First-principles data

transition-state theory on rev-vdW-DF2//r²SCAN+rVV10 run on a-HfO2 with an OH site density of 6.7 sites/nm², reaction O-H* + HfCl4 → O-HfCl3* + HCl at a full inhibitor layer of trimethoxy(phenyl)silane (bound by SiPh(OMe)3 + H* → SiC8H11O2* + CH4O; 2.5 per nm²), 1.19 nm² cell, gas at 10 Pa (remark: not checked against measurements; an unconfirmed saddle; one patch of a glass that a learned potential made; other bonds change too; with estimated vibrations) finished: log10 of net reaction events per site per second at 150 °C, disregarding competing reactions = -9.3, log10 of net reaction events per site per second at 250 °C, disregarding competing reactions = -7.9, log10 of net reaction events per site per second at 350 °C, disregarding competing reactions = -6.9
HSE06 run on 3C-SiC (space group F-43m), O on C's site next to a vacancy of C, 3C polytype, charge +1, spin 1/2, about Cs symmetry, nucleus: C with 4 Si at 1.87 to 1.90 Å, 1.87 Å from the atom with the most spin, mean of 2 alike finished: isotropic ¹³C hyperfine coupling constant = 26.2 MHz, dipolar part of the ¹³C hyperfine interaction, (A∥ − A_iso)/2 = 5.68 MHz, site spin magnetisation (Voronoi-cell integration) = 0.057 electrons, PAW-sphere s spin population of the atom = 0.004 electrons, spin-up minus spin-down p occupation in the atom's PAW sphere = 0.029 electrons
r²SCAN run on nitrogen substituting for oxygen in amorphous indium zinc oxide with In:Zn = 1:1, at an O site originally bonded to In at 2.08 Å, In at 2.09 Å, In at 2.26 Å, In at 2.33 Å (remark: a learned potential made the glass; not checked against measurements, and a related check on crystals missed; the RPA puts such levels lower in energy; one site in one model; includes a lasting rearrangement of the glass) finished: E_CBM - E(1+/1−) = 0.52 eV
RPBE + transition-state theory with r²SCAN vibrations run on AuAl (space group P21/m), point defect Va_Al, cell with β = 92° (remark: the same calculation in r2SCAN missed its lab check on diffusion in compounds) finished: lg D of the migrating defect in the [010] direction (b axis), D in cm² s⁻¹, 300 °C = -7.3
RPBE//rev-vdW-DF2 run on reaction Rh(cod)(Cp)* + O* → Rh(cyclo[CCHCHCHCH])(cod)* + OH* on Rh(111) precovered with 5.1 O per nm², 1.57 nm² cell, cod: 1,5-cyclooctadiene (remark: the barrier may be too high, as the path starts above the reactants' lowest state; a lower path, on which other bonds change too, may exist) finished: activation energy relative to the separately adsorbed reactants = 1.14 eV
PBEsol run on 180° DW on (21-30) in wurtzite-type CuI, an IDB* with a kink every 2½ cells, whose step moves those kinks (remark: not checked against measurements; a lower form on the path isn't counted) finished: domain wall energy = 12 mJ/m², Peierls barrier of the domain wall per unit area = 43.1 mJ/m²
r²SCAN on PBEsol geometries run on rhodium aluminide (RhAl) (space group Pm-3m), random distribution of Al on the Rh sublattice, 6.1 per 100 lattice sites, or 12% of the Rh sites finished: approximate Rh share of the projected DOS at the Fermi level = 94 %, approximate Al share of the projected DOS at the Fermi level = 6 %
B3LYP-D4/C-PCM with no outer waters run on [BF3(H2O)](aq), tetrahedral, singlet finished: highest harmonic vibrational frequency = 3738 cm^-1
r²SCAN+rVV10 on rescaled PBEsol geometries run on titanium nitride (TiN) (space group Fm-3m), square-microfaceted, densely packed step (type A) on the (111) surface, terminated by N atoms,, unreconstructed, one layer high, from the vicinal (112) surface with terraces 6.9 Å wide, second lowest-energy edge termination in PBEsol at midway chemical potentials, whose least coordinated atom is Ti with 3 neighbours, with 1.3 fewer N atoms per period than the crystal and its terraces would have (remark: run without spin, though a magnetic state lies lower; such dipoles came out smaller than the few measured ones) finished: step dipole per period along the edge (positive values lower the work function) = 1.855 D
TASK on r²SCAN geometries run on Bi-doped SnO2 (P42/mnm, 4.17% of Sn sites substituted, 1.1×10²¹ cm⁻³), periodic array of neutral dopants, at the undoped r2SCAN lattice, no spin-orbit coupling (remark: not checked against measurements; its carriers are neither clearly free nor bound) finished: computed mean height above the valence band edge of the majority-spin impurity band in the forbidden gap = 1.61 eV, computed offset from the valence band maximum to the bottom of the majority-spin in-gap dopant band = 1.36 eV, computed highest energy of the dopant-induced gap band in the majority spin channel with respect to the VBM = 1.68 eV, occupied fraction of the impurity-derived majority-spin gap states = 100 %, Bi contribution to the majority-spin impurity band in the band gap = 32 %, percentage of the dopant-induced majority-spin band in the gap residing on the atoms next to bismuth = 50 %
transition-state theory on optB88-vdW//r²SCAN+rVV10 run on clean (111) surface of platinum, reaction HfCl4 → HfCl3* + Cl* at a full inhibitor layer of bis(dimethylamino)dimethylsilane (bound by SiMe2(NMe2)2 → SiC6H17N2* + ½ H2; 1.2 per nm²), less one molecule per cell,, 1.67 nm² cell, gas at 10 Pa (remark: not checked against measurements; an unconfirmed saddle; the product can fall back, so it assumes a further step that takes 1 s; with estimated vibrations) finished: log10 of net reaction events per site per second at 150 °C, disregarding competing reactions = -2.4, log10 of net reaction events per site per second at 250 °C, disregarding competing reactions = -1.8, log10 of net reaction events per site per second at 350 °C, disregarding competing reactions = -1.3
r²SCAN run on a-In–Ga–Zn–O with cation ratio In:Ga:Zn = 2:1:3, O atom (bonded to 1 In and 3 Zn; 3.30 Å from the defect) at an O vacancy holding one H (charge +1; as H on metal; the missing O was bonded to 1 In and 2 Zn; nearest metals Zn at 2.0 Å, Zn at 2.2 Å, In at 2.5 Å, Zn at 3.0 Å and In at 3.1 Å) (remark: not checked against measurements; a learned potential made the glass; without the cell's charged background, about 0.2 eV higher per unit of positive charge; with the core hole its sign may differ) finished: O 1s BE shift (initial state only) vs. mean O BE of the defect-free film = 0.04 eV, defect-induced initial-state shift in the O 1s binding energy of the same atom = 0.06 eV